formula, space group, case, method, remark, result
Si vacancy near the interface in a HfO2/SiO2/Si(001) stack, -, "Si side of interface 1 (upper Si(001) face adjoining SiO2), depth 7.2 Å, site with 4 Si neighbors", DFT (r2SCAN), one site in one model; one charge is only metastable; a nearby site is lower; a lower state of another sort isn't counted; the same calculation in HSE06 missed its lab check, transition level above valence band of Si (+2/+1) -0.30 eV
amorphous indium gallium zinc oxide with an atomic ratio of In:Ga:Zn = 3:2:1, -, "Ga atom (bonded to 5 O; 2.59 Å from the defect) at interstitial H (charge -1; as a hydroxyl; nearest metals Ga at 2.5 Å, Ga at 2.6 Å, Ga at 2.6 Å, In at 2.8 Å and In at 2.8 Å)", DFT (r2SCAN), "such values missed their lab check; a learned potential made the glass; it may ionize in a larger cell; metals trap two of the electrons, and in HSE06 such forms are almost never as stable as charge +1; includes a lasting rearrangement of the glass", quadrupole coupling C_Q of ⁷¹Ga 21.3 MHz; field-gradient asymmetry η 0.22
dissociation of adsorbed Al(C2H5)F2 into Al(C2H5)F* and F* on Al-terminated ZrAl3(110) (D0₂₃ structure), -, -, RPBE//rev-vdW-DF2, this method puts whole depositions too far uphill, reaction energy (each species adsorbed separately) 0.19 eV
bare MgO(100) surface, -, "B atom (in B2H6; bonded to 3 H, and to O and 2 Mg of the surface) of reacted B2H6 (rearranged), surface concentration Γ = 0.71 nm⁻²", r2SCAN ΔSCF on r2SCAN+rVV10 geometries, "its lab check passed, but had no case like this; other products may be lower", "core-level B 1s binding energy (from the vacuum level of the adsorbate-free surface, calibrated to one measured line) 194.96 eV"
amorphous Ga-Zn mixed oxide with a molar Ga-to-Zn ratio of 1:1, -, "O atom (bonded to 1 Ga and 2 Zn at 1.83 to 1.96 Å), no defects, quench #5", LAK on r2SCAN geometries, "such values missed their lab check; a learned potential made the glass; the sign means little, as η is near 1", quadrupole coupling C_Q of ¹⁷O -4.70 MHz
β-silicon nitride, -, "defect pair of a titanium dopant on a silicon site and an aluminum dopant on a silicon site, charge 0, spin 1/2, about C1 symmetry, nucleus: N with 3 Si at 1.74 to 1.76 Å, 2.8 Å from the atom with the most spin", hybrid DFT (HSE06), -, principal ¹⁴N hyperfine value (smallest in size) 1.24 MHz; principal ¹⁴N hyperfine value (middle in size) 1.25 MHz; principal ¹⁴N hyperfine value (largest in size) 21.6 MHz; core-polarization part of the isotropic ¹⁴N hyperfine coupling -6.63 MHz
diplatinum silicide (Pt2Si), I4/mmm, "unsupported Ø 0.46 nm nanowire with [110] axial orientation, made, 6 atoms per unit cell, composition Pt4Si2, T = 300 K, transport along the wire axis", RPBE on rescaled r2SCAN geometries, not checked against measurements; partly reconstructed from the ideal cut, ballistic conductance (Fermi level shifted by -0.2 eV) 1.20 G₀; ballistic conductance (Fermi level shifted by -0.1 eV) 1.92 G₀; ballistic conductance (Fermi level shifted by +0.1 eV) 2.53 G₀; ballistic conductance (Fermi level shifted by +0.2 eV) 3.00 G₀
isolated C adatom on Re(0001), -, -, r2SCAN+rVV10, -, distance to the nearest Re atom (at the easiest hop's saddle) 1.90 Å; height above the clean surface's outermost atom (at the easiest hop's saddle) 1.20 Å; Bader charge (at the easiest hop's saddle) -0.96 e; magnitude of its Hirshfeld spin moment (at the easiest hop's saddle) 0.00 μB
pre-reactive complex for gas-phase ligand exchange between SiH2I2 and Al(CH3)2Cl to form SiHClI2 and AlH(CH3)2, -, 2S+1 = 1, ωB97X-D3(BJ), -, Al-H distance (bond that the reaction forms) 3.53 Å; Al-H Mayer bond order (bond that the reaction forms) 0.00
bixbyite In2O3, Ia-3, "Ca on In's site, C2-symmetric In site, charge +1", DFT (r2SCAN), -, on-site force constant of Ca (softest direction) 10.8 eV/Å²; on-site force constant of Ca (intermediate direction) 14.5 eV/Å²; on-site force constant of Ca (stiffest direction) 17.0 eV/Å²
wurtzite AlN, P63mc, "Re on Al's site, net spin 4 μB at charge 0 and 5 μB at charge -1, in a metastable form at charge 0", hybrid DFT (HSE06), -, transition level above valence band (0/-1) 3.97 eV; transition level below conduction band (0/-1) 1.62 eV
titanium (Ti), P63/mmc, "freestanding 1.78 nm thick membrane with (10-11) surface orientation, made, 16 atomic layers, Ti termination top and bottom, bulk-truncated d12 = 0.37 Å", RPBE on rescaled r2SCAN geometries, functionals differ widely on its moments, largest atomic magnetic moment 0.93 μB; lowest atomic magnetic moment (negative if opposed to the largest) -0.05 μB; net sum of the atomic magnetic moments (per 16-atom cell) 2.68 μB
CH2CH2OH adsorbed on Mo(110) precovered with 1.7 PhEt per nm², -, "1.75 nm² cell, PhEt: ethylbenzene", rev-vdW-DF2, the search may have missed a lower arrangement of the layer, O-H bond length within the adsorbate 0.98 Å
gas-phase abstraction Ru(CH3)Cp(CO)2 + Cl → Ru(CH2)Cp(CO)2 + HCl, -, -, ωB97X-D3(BJ), -, reaction entropy at 298 K and 1 bar 37.8 J/(mol K); zero-point contribution to the reaction enthalpy -19.6 kJ/mol
wurtzite AlN with 33.3% Y on the cation sublattice, -, "(0001) film, 0% biaxial strain, Al32Y16N48 SQS cell, homogeneous polarization switching via the h-BN-like structure", DFT (LDA), -, spontaneous polarization (half the charge switched along c) 105.7 μC/cm²
a shorted capacitor of tetragonal (P4mm) PbZr0.5Ti0.5O3 (001) between TiN(001) electrodes, -, "16 cation planes thick, ending in (Zr,Ti)O2 below and PbO above, ordered alloy, rock-salt TiN strained to fit the film, abrupt single-domain model, polarized away from the top interface", TASK on r2SCAN+rVV10 geometries, "the same calculation in HSE06 missed its lab check; the electrode is strained by up to 5.5%; sensitive to spin; carriers spilled into the film in r2SCAN+rVV10, so barriers and fields reflect a pinned band edge, not the interface; electrons in the film probably pin an interface's barrier", electron barrier (interface that the polarization points away from) 0.06 eV; electron barrier (interface that the polarization points toward) -0.23 eV; hole barrier (interface that the polarization points away from) 3.34 eV; hole barrier (interface that the polarization points toward) 3.64 eV
"Si0.5Ge0.5(100)-(2×1), with one H on each dimer atom, then modified (added O: 6.5 per nm²)", -, "recoil ejection of SiO from the surface, kick along the outward normal to the group SiO as a whole with ligands that it shared with its neighbours, which has 1 Si-Ge, 2 Si-O and 1 O-Si bonds to the surface and whose Si lies 2.45 Å below the highest atom, 1.22 nm² cell at 0 K, one trajectory after a recoil of 17.73 eV", r2SCAN molecular dynamics, -, greatest force pulling the SiO back 8.85 eV/Å; rise of the SiO at the greatest force 0.79 Å; angle of its flight from the normal (as the SiO comes clear) 30 degrees; kinetic energy of its lateral motion (as the SiO comes clear) 0.38 eV; kinetic energy of its rotation and vibration (as the SiO comes clear) 0.80 eV; kinetic energy of the slab (as the SiO comes clear) 3.73 eV
tantalum diboride (TaB2), P6/mmm, "platinum diffusion by exchange with a vacancy, Ta-site substitutional–vacancy pair, vacancy also on the Ta site", RPBE on r2SCAN geometries, not checked against measurements, solute-vacancy binding energy (positive if they attract) 0.51 eV
wurtzite GaN, P63mc, "Li on Ga's site next to interstitial H, charge +1, spin 1, about Cs symmetry, nucleus: N with 3 Ga at 1.95 to 1.99 Å and 1 Li at 2.05 Å, with the most spin, mean of 2 alike", PBEsol on HSE06 geometries, -, isotropic ¹⁴N hyperfine coupling a 5.37 MHz; axial ¹⁴N hyperfine coupling b (A∥ = a + 2b) 8.54 MHz; quadrupole coupling eQVzz/h of ¹⁴N 0.84 MHz; net spin on the atom (in its Voronoi cell) 0.404 electrons
"Si(111), with one OH on each top Si atom, after replacing 5.2 OH per nm² by F", -, 1.15 nm² cell, r2SCAN+rVV10, -, number of broken back bonds in the cell 0
clean Ta(110), -, "ordered monolayer of the carboxylic acid C12H25NO2 (R-COOH → RCOO* + ½ H2, R = 11-aminoundecyl)", optB88-vdW on rev-vdW-DF2 geometries, "this kind of calculation missed its lab check; at one density or more, a carboxylate has bent over, and binds through its carbon too", "packing density with the lowest energy per molecule (out of 3.72, 4.35 and 5.21) 3.72 molecules/nm²"
amorphous Ga-Zn mixed oxide with a molar Ga-to-Zn ratio of 2:1, -, "O atom (of a hydroxyl; neighbours Ga at 1.88 Å (which has 4 O), Ga at 1.88 Å (4 O); H at 1.015 Å; 1.01 Å from the defect) at interstitial H (charge +1; as a hydroxyl; nearest metals Ga at 2.4 Å, Ga at 2.6 Å, Zn at 2.6 Å, Ga at 2.6 Å and Zn at 3.2 Å), broadening of 1 eV, energy axis shifted so the ZnO peak matches experiment", r2SCAN with a full core hole, such values missed their lab check; a learned potential made the glass, onset of the O K-edge absorption (where the cross-section reaches 0.25 Mb) 534.36 eV; centroid of the O K-edge absorption (over 528 to 548 eV) 539.75 eV; peak energy of the O K-edge absorption (the only peak) 539.3 eV
monoclinic hafnium oxide, -, "osmium dopant on a hafnium site, charge -1, spin 1/2, about C1 symmetry, nucleus: Os with 6 O at 2.01 to 2.21 Å, part of the defect and with the most spin", PBEsol on HSE06 geometries, -, net spin on the atom (in its Voronoi cell) 0.768 electrons
tungsten trioxide (WO3), P21/c, interstitial nitrogen atom, DFT (r2SCAN), -, "distance from the N atom to its nearest neighbour, O (charge +5) 1.24 Å"